First-principles data

1. La₃SnO₂ (lanthanum tin oxide) (I4/mmm): HSE06 hybrid DFT N(E) within ~0.2 eV of EF 0.257 states/eV per atom
2. AgYPo₂ (Fd3̄m): DFT-LDA hole effective mass (harmonic mean over directions) 0.308 m0
3. intermetallic Ti₆RhPd (Pm3̄): MACE-MPA-0 (machine-learned potential) atomic volume 15.8 Å³ per atom
4. RhCo7 (P-6m2), -1.2% biaxial strain in the (11-20) plane: PET-OMat-S (machine-learned potential) atomic volume 11.1 Å³ per atom